Computed values

According to DFT-HSE06, rhombohedral CdMoF6 [No. 148] (remark: doubtful: it relaxed to a cell whose proportions differ from the given one's by over 8%) has a net magnetic moment μ of 0.25 μB per atom.
At the PET-MAD-S 1.6 (machine-learned potential) level, monoclinic SrAsPN4 [No. 9] shows a formation energy of -0.59 eV atom⁻¹.
At the DFT-PBEsol level, monoclinic Na2ScSbTe4 [No. 10] shows a lowest zone-centre optic mode frequency (negative when imaginary) of 41.30 cm^-1.
According to MEAM (force field), B2 PdCu [Pm-3m] (-0.5% biaxial strain in the (111) plane) (remark: without LO-TO splitting) has a top zone-centre optical mode of 182 cm^-1.
At the DFT-HSE06 level, In2PbBr2I2 [C2/m] shows a formation energy of -0.77 eV atom⁻¹.
According to TPSS, tetragonal HfZrMoRh [No. 99] has a V/N of 17.7 Å³ per atom.
At the DFT-HSE06 level, triclinic RbB3S5 [No. 1] (on the lattice of KB3S5) shows a computed smallest direct gap of 3.580 eV.
According to DFT-r2SCAN, triclinic NaCuHgGeSSe3 [No. 1] (on the lattice of NaCuHgSnSSe3) has a mean distance to the closest neighbouring atom of 2.446 Å and a Ge-site bond length averaged over the 4 nearest neighbours of 2.385 Å.